First-principles data

[HSE06 on a learned potential's paths] Mg3N2 in Ia-3, Mg migration by the interstitial mechanism, charge: 2, path: the easiest: migration barrier Em = 1.49 eV
[r2SCAN meta-GGA] β-Ga2O3 in C2/m, bromine interstitial migration, q = -1 (remark: In r2SCAN a form with the displaced host atom further from the guest, or the host further rearranged, lies up to 0.2 eV below the lowest compact form): migration barrier Em in the [0 1 0] direction = 0.75 eV, Em in the (1 0 0) plane (upper bound) = 3.12 eV, upper limit on E_mig for 3D diffusion = 3.13 eV
[r2SCAN meta-GGA] zinc blende GaP in F-43m, zirconium interstitial migration, q = 0, unpaired electrons: 2: energy barrier for three-dimensional migration = 1.48 eV
[RPA+ on HSE06's orbitals] InP, Ta migration by the interstitial mechanism, zinc-blende, charge +4, unpaired electrons: 1: migration barrier in all three dimensions = 1.83 eV
[HSE06 hybrid DFT] zircon-type ZrSiO4 in I41/amd, copper interstitial migration, q = +2, unpaired electrons: 1: migration barrier Em in the [0 0 1] direction = 0.31 eV
[r2SCAN meta-GGA] diamond-cubic Si, germanium interstitial migration, q = 0: migration barrier in all three dimensions = 0.45 eV
[CCSD(T) embedded in RPA+] zinc blende BN, chromium interstitial migration, q = 0 (remark: At the highest saddle the closed shell isn't the lowest electronic state; In earlier runs, with structures that HSE06 relaxed itself, its barrier was 4.14 eV, so r2SCAN's may not suit this or the later methods; It changes RPA+ by unusually much, and no larger region or basis confirmed that; this method missed its lab check): migration barrier in all three dimensions = 4.56 eV
[r2SCAN meta-GGA] zircon-type HfSiO4 in I41/amd, ruthenium interstitial migration, q = +1, unpaired electrons: 1 (remark: If the spin changes on the way, to 3 unpaired electrons, the barrier in r2SCAN could be as low as 1.05 eV; If the spin changes on the way, to 3 unpaired electrons, the barrier in HSE06 could be as low as 1.08 eV): migration barrier Em in the [0 0 1] direction = 1.40 eV, upper limit on E_mig for 3D diffusion = 3.24 eV
[RPA+ on HSE06's orbitals] zinc blende ZnTe, beryllium interstitial migration, q = +2 (remark: this method missed its lab check): migration barrier in all three dimensions = 0.86 eV
[r2SCAN meta-GGA] corundum Al2O3 in R-3c, palladium interstitial migration, q = +2, unpaired electrons: 2 (remark: If the spin changes on the way, to 0 unpaired electrons, the barrier in r2SCAN could be as low as 2.42 eV; If the spin changes on the way, to 0 unpaired electrons, the barrier in HSE06 could be as low as 2.41 eV): energy barrier for three-dimensional migration = 2.98 eV
[HSE06 hybrid DFT] orthorhombic Si2N2O in Cmc21, aluminum interstitial migration, q = +3: migration barrier Em in the [0 0 1] direction = 0.84 eV
[HSE06 hybrid DFT] zinc blende BAs in F-43m, platinum interstitial migration, q = 0: energy barrier for three-dimensional migration = 1.13 eV
[CCSD(T) embedded in RPA+] wurtzite ZnO, diffusion of the Ti_Zn-v_Zn complex, q = 0 (remark: this method missed its lab check): migration barrier in the (0 0 1) plane = 1.50 eV
[HSE06 hybrid DFT] GaN in P63mc, Zn migration by the vacancy mechanism, wurtzite, on Ga's site, paired with a vacancy of Ga, charge -4 (remark: The guest and the vacancy have formal charges of one sign, so they may repel, and be kept together only by the definition): migration barrier in the (0 0 1) plane = 2.29 eV, highest TS energy among impurity hops = 1.83 eV
[r2SCAN+rVV10 on a learned potential's paths] BaBiBSe4 in C2/m, Ba migration by the vacancy mechanism, charge: 2, path: the easiest: migration barrier Em = 0.95 eV
[HSE06 hybrid DFT] ZnSe in F-43m, In migration by the interstitial mechanism, zinc-blende, charge +1: energy barrier for three-dimensional migration = 0.35 eV
[RPA+ on HSE06's orbitals] monoclinic ZrO2, tin interstitial migration, q = +4 (remark: this method missed its lab check): activation energy for migration along [1 0 1] = 2.35 eV
[RPA+ on r2SCAN's orbitals] AlAs, Zn migration by the interstitial mechanism, zinc-blende, charge +2: migration barrier in all three dimensions = 0.63 eV
[r2SCAN on a learned potential's paths] ferroelectric LiTaO3 in R3c, lithium interstitial migration, ion charge: 1, path: the easiest: migration barrier Em = 0.80 eV
[HSE06 on a learned potential's paths] rutile MgF2 in P42/mnm, magnesium vacancy (v_Mg) diffusion, ion charge: 2, path: the easiest: migration barrier Em = 1.07 eV
[r2SCAN meta-GGA] fluorite-type CaF2 in Fm-3m, germanium interstitial migration, q = +2 (remark: r2SCAN's barrier changed by -0.34 eV from the smaller supercell to the larger, so it may not be converged in the cell's size): energy barrier for three-dimensional migration = 2.00 eV
[HSE06 hybrid DFT] ordered ferroelectric Hf0.5Zr0.5O2, indium interstitial migration, q = +3 (remark: r2SCAN's barrier changed by +0.40 eV from the smaller supercell to the larger, so it may not be converged in the cell's size; r2SCAN's value in the smaller cell, where this and the later corrections are taken, differs from the larger cell's by 0.41 eV; this method missed its lab check): activation energy for migration along [1 0 0] = 2.29 eV
[r2SCAN on a learned potential's paths] HgCd2O3 in R-3m, cadmium interstitial migration, ion charge: 2, path: the easiest: migration barrier Em = 0.36 eV
[r2SCAN meta-GGA] GaAs in F-43m, Sc migration by the vacancy mechanism, zinc-blende, on Ga's site, paired with a vacancy of Ga, charge -3: energy barrier for three-dimensional migration = 2.04 eV, highest TS energy among impurity hops = 0.41 eV
[r2SCAN meta-GGA] β-Si3N4 in P63/m, oxygen interstitial migration, q = 0: migration barrier Em in the [0 0 1] direction = 1.11 eV, upper limit on E_mig for 3D diffusion = 1.52 eV
[RPA+ on HSE06's orbitals] wurtzite AlN, boron interstitial migration, q = +3 (remark: this method missed its lab check): migration barrier in the (0 0 1) plane = 1.17 eV
[r2SCAN meta-GGA] Ge in Fd-3m, C migration by the interstitial mechanism, diamond-cubic, charge 0, unpaired electrons: 2: energy barrier for three-dimensional migration = 0.54 eV
[HSE06 hybrid DFT] CsCl-type CsI, cesium vacancy (v_Cs) diffusion, q = -1 (remark: not checked against measurements): migration barrier for a nearest-neighbor hop of 4.62 Å = 0.31 eV
[r2SCAN meta-GGA] diamond-cubic C in Fd-3m, boron interstitial migration, q = -1, unpaired electrons: 2: energy barrier for three-dimensional migration = 4.01 eV
[CCSD(T) embedded in RPA+] rock salt MgO, cobalt interstitial migration, q = +1, unpaired electrons: 2 (remark: The program warned of embedding_open_shell_cut; this method missed its lab check): migration barrier in all three dimensions = 0.31 eV
[r2SCAN on a learned potential's paths] face-centered cubic Pt, platinum interstitial migration, path: the easiest: migration barrier Em = 0.83 eV
[r2SCAN on a learned potential's paths] BiZnO3 in P-1, Zn migration by the vacancy mechanism, charge: 2, path: the easiest: migration barrier Em = 1.98 eV